| formula | symmetry | case | theory | result |
|---|---|---|---|---|
| AgCuS (copper silver sulfide) | Cmcm | Mg replacing Cu, doped with 25% magnesium | PBEsol | unit cell dimension a 3.945 angstrom; b lattice parameter 6.896 angstrom; average distance from the dopant site to its 3 nearest neighbors 2.347 angstrom; atomic volume change ΔΩ/Ω0 6.433 % |
| TiGaF6 | R-3 | - | r2SCAN | unit cell dimension a 5.057 angstrom; lattice parameter c 13.47 angstrom |
| plattnerite (plumbic oxide) | - | Nb replacing Pb, 1 in every 8 substituted | r2SCAN | unit cell dimension a 4.976 angstrom; lattice parameter c 3.402 angstrom; average distance from the dopant site to its 6 nearest neighbors 2.014 angstrom; atomic volume change ΔΩ/Ω0 -1.028 % |
| ScAg8Zn2 | - | (110)-cut slab, around 8 Å in thickness, indices relative to the ordered structure's axes | PBEsol | unit cell dimension a 6.624 angstrom; b lattice parameter 7.473 angstrom; ⟨dNN⟩ 2.717 angstrom; height difference Δz between the highest and lowest atoms 7.183 angstrom |